First-principles data

Mg2SiO4 (Cmc21), Cu substituting for Mg (4-fold site), 1 in 20 by MACE-MPA-0+D3(BJ) (machine-learned potential) → ΔE_sub 4.8 eV
Nb3SBr7 (P3m1), sheet, 3 layers by LDA (remark: doubtful: so small a gap may close between the k-points) → calculated E_g 0.0 eV
(0001) Al3 Co1 surface (No. 194), film thickness 7.5 Å by r2SCAN+rVV10 → electronic density of states near the Fermi level (within about 0.2 eV) 0.568 states/eV per atom
Al4 Au2 Si1 Y1 (No. 129), Si_Au^{0} (5-fold site), 32-atom supercell, referenced to the pure elements by LDA (remark: doubtful: it includes the strain energy of another functional's geometry) → E_f 2.2 eV
Ba5 Ga1 (No. 123) by GAM → calculated E_g 0.0 eV
(100) Hf2 Mg3 N6 Ti1 surface (No. 12), film thickness 6.6 Å by r2SCAN+D3(BJ)+SOC (remark: doubtful: it includes the strain energy of another functional's geometry) → E_surf 1.6 J/m²
P1 Pd4 Si1 (No. 141) by r2SCAN → formation energy per atom -0.5 eV/atom
ordered In0.5Ga0.5Se0.75Te0.25 (No. 6) by r2SCAN+D3(BJ) → V/N 29 Å^3/atom
RbLiCrO4 (P31c), neutral Li vacancy, 42-atom cell by r2SCAN+rVV10 → cell spin magnetic moment 1 Bohr magnetons, largest local magnetic moment (spin contribution) 0.071 Bohr magnetons
(100) B1 Pt2 Rh1 surface (No. 59), film thickness 8.3 Å by SevenNet-l3i5 (machine-learned potential) (remark: doubtful: the cells may differ in a second way, such as a distortion that only some of them made, so their differences needn't come from the stated change) → E_surf 1.6 J/m²
Ca1 Cl1 S1 Tl1 (No. 160), 2D form, 2 monolayers by LDA → CBM effective mass 0.97 m_0
Cd4SnS5 (I4/mmm), neutral Cd vacancy (site 1 of 2), 50-atom cell by BEEF-vdW → electronic density of states near the Fermi level (within about 0.4 eV) 0.118 states/eV per atom
Cu3 Pt1 Ru1 Ta1 (No. 160) by HSE06 → calculated E_g 0.0 eV
CoPt5 (P-62m) by MEAM (force field) → single-crystal elastic constant C44 65.54 GPa, ν (Hill average) 0.367, polycrystalline longitudinal sound velocity 4.347 km s⁻¹, aggregate shear-wave velocity V_S 1.995 km s⁻¹, Θ_D (elastic) 273.8 K
ordered Hf0.8Ti0.2S0.8Se1.2 (No. 156), Va_Hf^{0} (site 1 of 4), 45-atom supercell, referenced to the pure elements by rVV10 → E_f 6.7 eV
Co3 Ni2 Pt1 (No. 141) by SOGGA (remark: doubtful: it includes the strain energy of another functional's geometry) → formation energy per atom 0.0 eV/atom